Calculated properties

HSE06 hybrid DFT run on Ti2SSeTe2 (R3m) finished: calculated band gap = 0.78 eV
r2SCAN meta-GGA run on monoclinic Si₃CO₈ (C2) finished: E_f = -2.48 eV per atom